Simulation summary

Calculations on Mo(NH)(CO) adsorbed on the Mo/N-terminated (001) surface of β-Mo₂N with optB88-vdW//rev-vdW-DF2 (remark: the same calculation in rev-vdW-DF2 missed its lab check) yield an E_form (ref. Mo(s), CH₄(g), H₂O(g), NH₃(g), H₂(g)) of 1.18 eV. With optB88-vdW//rev-vdW-DF2, we obtain for Ti(HCl)(NH) adsorbed on the N/Ti termination of TiN(100) (remark: the same calculation in rev-vdW-DF2 missed its lab check) an E_f (vs. Ti(s), HCl(g), NH₃(g), H₂(g)) of -0.05 eV. Calculations on CHC adsorbed on Ru(0001) precovered with 3.9 CO per nm² (1.02 nm² cell) with r2SCAN+rVV10//rev-vdW-DF2 (remark: the same calculation in rev-vdW-DF2 missed its lab check on clean surfaces) yield a formation energy w.r.t. CH₄(g) + H₂(g) of 2.11 eV and a coverage-induced change in adsorption energy from the clean surface (positive if weaker) of 0.12 eV. With r2SCAN meta-GGA, we obtain for interstitial F in amorphous In-Ga-Zn oxide (In:Ga:Zn = 10:1:1) (at a site where it rests at charge -1 as a fluoride ion, with F bonded to In at 2.26 Å, In at 2.31 Å, Fermi level at the conduction band minimum, against ½F2) (remark: a learned potential made the glass; not checked against measurements; one site in one model) a formation energy at charge -1 of -3.34 eV. Calculations on CH₂CHCH/t-WSi₂(112) (Si-terminated) with rev-vdW-DF2 (remark: this method missed its lab check) yield a formation energy w.r.t. CH₄(g) + H₂(g) of 2.29 eV. Calculations on chlorine interstitial (Cl_i) in amorphous Ga₂O₃ (where at net charge -1 it sits as a chloride ion forming 2.36 Å, 2.46 Å and 2.59 Å Cl–Ga bonds, electron chemical potential at the CBM, referred to (1/2)Cl₂) with DD-PBE0 (remark: a learned potential made the glass; not checked against measurements; one site in one model) yield a formation energy at charge -1 of -1.93 eV. With r2SCAN meta-GGA, we obtain for interstitial H near the interface of SiO₂ on the polar faces of 4H-SiC (0.3 Å into the amorphous SiO2 from interface 2, the C face, (000-1), of 4H-SiC against SiO2, bonded to 1 C + 1 Si at charge +1, bonded to 1 Si at charge -1, Fermi level at the VBM of 4H-SiC, against H2 molecules) (remark: one site in one model; not converged with the cell's size; its depth differs with its charge; not checked against measurements) a formation energy of the defect with charge q = -1 of 3.49 eV. Calculations on Cl interstitial in amorphous In-Ga-O (In:Ga = 1:2) (at a site where it rests at charge -1 as a chloride ion, with Cl bonded to Ga at 2.33 Å, Fermi level at the conduction band minimum, against ½Cl2) with HISS (remark: a learned potential made the glass; not checked against measurements; one site in one model; includes a lasting rearrangement of the glass) yield a formation energy at charge -1 of -0.84 eV. Calculations on an O vacancy near the interface of orthorhombic Hf0.5Zr0.5O2(100) on amorphous SiO2 (3.0 Å into the amorphous SiO2 from interface 1, at a site bonded to 2 Si, Fermi level at the VBM of orthorhombic Hf0.5Zr0.5O2, against O2 molecules) with r2SCAN meta-GGA (remark: one site in one model; not checked against measurements) yield a formation energy of the defect with charge q = +2 of 2.52 eV, a formation energy of the defect with charge q = +1 of 4.41 eV and a formation energy of the defect with charge q = 0 of 5.63 eV. Calculations on CH₃CH(CH₂)CH₃ on Al/Sc-terminated Al₃Sc(111) at an initial Al adatom coverage of 13.8 × 10¹⁴ cm⁻² (A = 1.16 nm²) with rev-vdW-DF2 (remark: this method missed its lab check on clean surfaces) yield a formation energy w.r.t. CH₄(g) + H₂(g) of 2.20 eV and a coverage-induced change in adsorption energy from the clean surface (positive if weaker) of 0.15 eV. Calculations on interstitial hydrogen near the Si₃N₄/Si(111) heterointerface (3.3 Å into the amorphous Si3N4 from interface 1, bonded to 1 N at charge +1, bonded to 1 Si at charge -1, Fermi level at the VBM of Si, against H2 molecules) with HSE06 hybrid DFT (remark: one site in one model; not checked against measurements) yield a formation energy of the defect with charge q = +1 of -0.34 eV and a formation energy of the defect with charge q = -1 of 2.15 eV. Calculations on Hf(NH)F₄ adsorbed on the Hf/N termination of HfN(100) with optB88-vdW//rev-vdW-DF2 (remark: the same calculation in rev-vdW-DF2 missed its lab check; the program warned about an electronic state) yield an E_f (vs. Hf(s), HF(g), NH₃(g), H₂(g)) of -12.45 eV. With optB88-vdW//rev-vdW-DF2, we obtain for adsorbed CuH on Al-terminated θ-CuAl₂(001) (remark: the same calculation in rev-vdW-DF2 missed its lab check) a ΔE_form with Cu(s) and H₂(g) as reference states of 0.05 eV. Calculations on CH3C(CH3)NC(CH3)NC(CH2)CH2 adsorbed on Cu(111) with r2SCAN+rVV10//rev-vdW-DF2 (remark: the same calculation in rev-vdW-DF2 missed its lab check) yield a formation energy w.r.t. CH₄(g) + NH₃(g) + H₂(g) of 9.09 eV. Calculations on CH₂NH₂ on Si-terminated TaSi₂(10-12) with optB88-vdW//rev-vdW-DF2 (remark: the same calculation in rev-vdW-DF2 missed its lab check) yield a formation energy w.r.t. CH₄(g) + NH₃(g) + H₂(g) of 0.05 eV. With rev-vdW-DF2, we obtain for SiCH₃ adsorbed on the Ni/Si termination of NiSi(111) (remark: this method missed its lab check) a formation energy w.r.t. CH₄(g) + SiH₄(g) + H₂(g) of -0.88 eV. With RPBE//rev-vdW-DF2, we obtain for Ti(CH3C(CH3)O) adsorbed on Al-terminated γ-TiAl(110) (remark: the same calculation in rev-vdW-DF2 missed its lab check; may include the slab's own magnetism) an E_f (vs. Ti(s), CH₄(g), H₂O(g), H₂(g)) of 2.30 eV. Calculations on an OH adsorbate on Si-terminated CoSi₂(111) bearing 10.8 O atoms nm⁻² (A = 1.12 nm²) with optB88-vdW//rev-vdW-DF2 (remark: the same calculation in rev-vdW-DF2 missed its lab check on clean surfaces; the surface itself rearranges; the layer rearranges into a lower form than its reference; an adsorbed state may be short-lived; the layer has a lower arrangement that the search missed; may include a further rebuilding of the surface) yield a formation energy w.r.t. H₂O(g) + H₂(g) of -1.88 eV and a coverage-induced change in adsorption energy from the clean surface (positive if weaker) of -1.12 eV. With HSE06 (relaxed in HSE06), we obtain for (O₂)_i in amorphous In–Ga–Zn–O (In:Ga:Zn = 2:3:1) (void-adjacent site where it sits as triplet O₂ in charge state 0, neither O bonded to a metal, E_F at the CBM, relative to O₂ gas) (remark: a learned potential made the glass; not checked against measurements, and a related check on crystals missed; without dispersion; one site in one model) a formation energy at charge 0 of 1.29 eV, a formation energy at charge -1 of 0.66 eV and a formation energy at charge -2 of -0.04 eV. Calculations on AlHCl on Al-terminated RuAl(100) with RPBE//rev-vdW-DF2 (remark: the same calculation in rev-vdW-DF2 missed its lab check) yield a ΔE_form with Al(s) and HCl(g) as reference states of -1.45 eV. With rev-vdW-DF2, we obtain for BCl on Mo(111) (remark: this method missed its lab check; some starts fell apart, so it may be short-lived) a formation energy w.r.t. BH₃(g) + HCl(g) + H₂(g) of -2.57 eV. With r2SCAN+rVV10//rev-vdW-DF2, we obtain for Zr(cyclo[CCHCHCHCH]) adsorbed on Si-terminated ZrSi2(021) (axes c < a < b) (remark: the same calculation in rev-vdW-DF2 missed its lab check) a formation energy with Zr(s), CH₄(g) and H₂(g) as reference states of 4.19 eV. With RPBE//rev-vdW-DF2, we obtain for Si(CH₃)₂ on Ir(111) (remark: the same calculation in rev-vdW-DF2 missed its lab check) a formation energy w.r.t. CH₄(g) + SiH₄(g) + H₂(g) of -0.49 eV. With DD-PBE0, we obtain for interstitial F in amorphous In-Ga-Zn oxide (In:Ga:Zn = 1:2:1) (at a site where it rests at charge -1 as a fluoride ion, with F bonded to Ga at 1.89 Å, Ga at 2.21 Å, Fermi level at the conduction band minimum, against ½F2) (remark: a learned potential made the glass; not checked against measurements; one site in one model) a formation energy at charge -1 of -3.96 eV.